A neutral Te-on-Y antisite (next to 3 In, 2 Te and 10 Y) in Y10In3Te3 (P-62m) (32-atom cell) was studied in DFT (PBEsol), where its DOS within ~0.4 eV of EF equals 0.857 states/eV per atom.
Sn at the Al position (Sn_{Al}) (site 3 of 5) in Ba2Al7Ge (No. 115) (1 in 28) was studied in DFT (r2SCAN), where its DOS within ~0.4 eV of EF equals 0.256 states/eV per atom.
A neutral missing Hf atom (V_{Hf}) (site 2 of 2) in MgHf4S8 (No. 12) (26-atom cell) was studied in r²SCAN+SOC, where its DOS within ~0.4 eV of EF equals 0.009 states/eV per atom.
Within BEEF-vdW, Au substituting for Ir in YTiNbIr2 (I-4m2) (1 in 10) is found to have a DOS within ~0.4 eV of EF of 0.726 states/eV per atom.
Within HSEsol, Ti2In5 (No. 127) is found to have a DOS within ~0.4 eV of EF of 0.498 states/eV per atom.
Within HSE03, a neutral As antisite on the Se site (As_{Se}) (site 1 of 2) in Y6GaAs2Se3 (No. 12) (36-atom cell) is found to have a DOS within ~0.4 eV of EF of 0.237 states/eV per atom.
Within r²SCAN+SOC, Bi at the Ge position (Bi_{Ge}) in Hf2GeSb (No. 194) (1 in 8) is found to have a DOS within ~0.4 eV of EF of 0.435 states/eV per atom.
Within r²SCAN+SOC, Mo at the Nb position (Mo_{Nb}) (next to 12 Nb, 1 Pd and 1 W) in Nb6WPd (No. 139) (1 in 24) is found to have a DOS within ~0.4 eV of EF of 0.809 states/eV per atom.
Within optB88-vdW, Se at the S position (Se_{S}) in MnNi3S4 (No. 215) (1 in 16) is found to have a DOS within ~0.4 eV of EF of 0.590 states/eV per atom.
Within DFT (PBEsol), CaAu3Zn3 (P63/m) (remark: doubtful) is found to have a DOS within ~0.4 eV of EF of 0.268 states/eV per atom.
Al at the Nb position (Al_{Nb}) in L12 NbRu3 (No. 221) (12.5% Al) was studied in MS-B86bl, where its DOS within ~0.4 eV of EF equals 1.107 states/eV per atom.
Pb at the Sn position (Pb_{Sn}) in Pd9NiSn2 (No. 123) (1 in 4) was studied in HISS, where its DOS within ~0.4 eV of EF equals 0.291 states/eV per atom and its spin polarization near EF equals -14.13 %.